DFT results

With r2SCAN+rVV10, we obtain for CdGaAlTe4 [I-4] a density of 5.36 g/cm³ and a cohesive energy of 3.07 eV/atom. With r2SCAN+rVV10, we obtain for AsNTh [P4/nmm] (non-spin-polarized) a density of 8.48 g/cm³, a cohesive energy of 6.27 eV/atom and a states at Fermi level of 0.224 per eV per atom. With DFT-r2SCAN, we obtain for FePTh [I41md] a density of 9.37 g/cm³, a cohesive energy of 5.54 eV/atom and a states at Fermi level of 0.462 per eV per atom. With DFT-r2SCAN, we obtain for BaCaMgSeTe2 [Cmcm] a density of 4.62 g/cm³, an energy above competing phases of 43 meV/atom and a cohesive energy of 3.95 eV/atom. Calculations on Mn11ZrSi16O48 [C222] with r2SCAN+U+rVV10 yield a density of 3.98 g/cm³. Calculations on As2CrO7 [P1] with DFT-r2SCAN yield a density of 4.39 g/cm³, an energy above competing phases of 38 meV/atom and a cohesive energy of 4.38 eV/atom. With r2SCAN+rVV10, we obtain for K2Pd3Se4 [Fmmm] (non-spin-polarized) a density of 5.27 g/cm³ and a cohesive energy of 3.66 eV/atom. With r2SCAN+U, we obtain for GeMn2NiO6 [R3] a density of 5.74 g/cm³.